Computed values

(10-10) YAuO2 surface (P6_3/mmc), 12.2 Å thick film
functional: r²SCAN
average nearest-neighbor distance: 2.068 Å
geometric slab thickness excluding atomic radii: 11.10 Å
closest atom–atom distance: 2.013 Å

(100) Mg5LaY2 surface (I4/mmm), 13.2 Å thick film
functional: r²SCAN
average nearest-neighbor distance: 3.195 Å
geometric slab thickness excluding atomic radii: 10.88 Å
closest atom–atom distance: 3.101 Å

(010) MgCd2STe2 surface (Imm2), 13.2 Å thick film
functional: HSE
average nearest-neighbor distance: 2.621 Å
geometric slab thickness excluding atomic radii: 11.46 Å
closest atom–atom distance: 2.522 Å

(010) Ag2Te2S surface (C2/m), 4.2 Å thick film
functional: GGA-PBEsol
average nearest-neighbor distance: 2.461 Å
geometric slab thickness excluding atomic radii: 3.283 Å
closest atom–atom distance: 2.367 Å

Ag2Cu2TeO6, (010) thin film, thickness t ≈ 9 Å (ordered-cell indices), Cr substitution at the outermost Cu sites
functional: GGA-PBEsol
average nearest-neighbor distance: 1.995 Å
height difference Δz between the highest and lowest atoms: 7.219 Å
distance from a substituted site to the nearest host atom in the film: 1.830 Å

(11-20) Fe3CoNi surface (R3m), 4.9 Å thick film
functional: GGA-PBEsol
remark: not the ground state
average nearest-neighbor distance: 2.359 Å
geometric slab thickness excluding atomic radii: 3.821 Å
closest atom–atom distance: 2.316 Å

(010) Pb4SSeTe2 surface (C2/m), 6.6 Å thick film
functional: r²SCAN
average nearest-neighbor distance: 2.912 Å
geometric slab thickness excluding atomic radii: 4.765 Å
closest atom–atom distance: 2.665 Å

(10-10) W3Mo3Al2 surface (R32), 8.1 Å thick film
functional: r²SCAN
average nearest-neighbor distance: 2.528 Å
geometric slab thickness excluding atomic radii: 6.584 Å
closest atom–atom distance: 2.436 Å

Sn2SSe3 (Cm), 2D sheet, 1L nanosheet
functional: HSE06+D3
average nearest-neighbor distance: 2.635 Å
height difference Δz between the highest and lowest atoms: 3.164 Å
lattice constant a: 3.772 Å
cell parameter along the b axis: 6.522 Å

(100) RbKPtTe2 surface (Imm2), 6.0 Å thick film
functional: r²SCAN
average nearest-neighbor distance: 2.940 Å
geometric slab thickness excluding atomic radii: 4.624 Å
closest atom–atom distance: 2.530 Å

(001) HfCrSi surface (Pnma), 11.7 Å thick film
functional: r²SCAN
average nearest-neighbor distance: 2.492 Å
geometric slab thickness excluding atomic radii: 10.35 Å
closest atom–atom distance: 2.376 Å

IrPt (R-3m), (10-11) surface, 9.5 Å film
functional: r²SCAN
average nearest-neighbor distance: 2.672 Å
geometric slab thickness excluding atomic radii: 8.746 Å
closest atom–atom distance: 2.620 Å

Sr3MgIn (Cmcm), (001) surface, 5.8 Å film
functional: r²SCAN
average nearest-neighbor distance: 3.383 Å
geometric slab thickness excluding atomic radii: 3.153 Å
closest atom–atom distance: 3.320 Å

(110) V4Mo4Cr surface (I4/mmm), 12.8 Å thick film
functional: r²SCAN
average nearest-neighbor distance: 2.553 Å
geometric slab thickness excluding atomic radii: 10.60 Å
closest atom–atom distance: 2.457 Å

Hg3Zn2Te5 (C2), (100) surface, 20.0 Å film
functional: HSE
average nearest-neighbor distance: 2.667 Å
geometric slab thickness excluding atomic radii: 20.16 Å
closest atom–atom distance: 2.459 Å

(010) VNb2TaO8 surface (Imm2), 3.4 Å thick film
functional: r²SCAN
remark: not the ground state
average nearest-neighbor distance: 1.911 Å
geometric slab thickness excluding atomic radii: 2.543 Å
closest atom–atom distance: 1.850 Å